DFT results

Pb4ZrTi3O12 (space group I4mm); r²SCAN, at 0 K, by one route; P_s: 100.3 μC cm⁻²